{"formula": "double perovskite Cs2BiCuCl6", "xc": "HSE06", "theoretical direct gap Eg^dir [eV]": 3.19, "theoretical energy gap including spin-orbit interaction [eV]": 1.55, "theoretical spin-orbit-corrected direct band-gap energy [eV]": 2.09}
{"formula": "orthorhombic Hg2InBr", "sg": "Cmcm", "xc": "r²SCAN+rVV10", "ρλ along the worst axis [×10⁻¹⁶ Ω m²]": 187}
{"formula": "CsBaB3O6", "sg": "P321", "xc": "r2SCAN", "E above hull [meV atom⁻¹]": 3, "E_coh per atom [eV atom⁻¹]": 6.21, "mass density [g/cm3]": 3.88}
{"formula": "rhombohedral Bi3MnSe6", "sg": "R3", "xc": "r²SCAN+rVV10", "saturation magnetization [T]": 0.17, "spin polarization ratio at the Fermi level [%]": 96}